First-principles data

1. rhombohedral AlInO3 (space group R3c), Zn-for-In substitution (Zn_In), 1 in every 8 substituted: DFT-PBEsol (remark: doubtful: the moment doesn't fit the electron count, so bands are partly filled on this k-mesh) calculated width of the largest electronic gap close to E_F 2.517 eV, calculated energy gap between occupied and unoccupied states 0.000 eV
2. orthorhombic TaWMo2Si8 (space group Cmm2), (010) surface plane, film 11.8 angstroms in thickness: PET-OMat-S (machine-learned potential) surface energy per unit area 2.09 J/m^2
3. monoclinic ordered Ge1.25Si0.75C (space group Pm), neutral C vacancy (V_C) (site 4 of 4), 24-atom simulation cell, with respect to the elemental phases: DFT-PBE defect formation enthalpy ΔH_f -0.89 eV
4. hexagonal WC, (11-20) surface plane, film 8.8 angstroms in thickness: PW91 calculated band gap 0.00 eV; vs measured: bulk WC (P-6m2): band gap 0 eV (a metal, no gap)
5. trigonal Si6Sn3GeC2 (space group P3): DFT-PBE orientationally averaged effective hole mass (harmonic average) 0.332 m0
6. Ge3Si3N8 (space group P-6), Sb substituting for Si, 1 in 6: SCAN (remark: doubtful: the moment doesn't fit the electron count, so bands are partly filled on this k-mesh) net spin magnetic moment per cell 0.500 Bohr magnetons, highest spin moment of any atom 0.103 Bohr magnetons
7. stishovite (SiO2) (space group P42/mnm), N substituting for O, 1 in 16: WC net spin magnetic moment per cell 1 Bohr magnetons, highest spin moment of any atom 0.750 Bohr magnetons
8. trigonal SnSi5C6 (space group P3m1), neutral Si vacancy (V_Si) (site 2 of 5), 48 atoms per supercell: DFT-PBEsol (remark: doubtful) net spin magnetic moment per cell 0.243 Bohr magnetons, highest spin moment of any atom 0.093 Bohr magnetons
9. Rb2Cu2Ti2P3N (space group Fmm2): DFT-PBEsol volume per atom 22.2 Å³ per atom
10. KCrS2 (space group R-3m), (11-20) surface, 5.4 Å film: DFT-PBEsol E_vac − E_F 3.17 eV
11. CaC2-II, (010) surface plane, film 8.2 angstroms in thickness: revTPSS calculated smallest direct gap 2.277 eV
12. monoclinic PdNiGeSi (space group P21/m), (010) surface plane, film 3.4 angstroms in thickness: PET-OMat-S (machine-learned potential) surface energy per unit area 0.98 J/m^2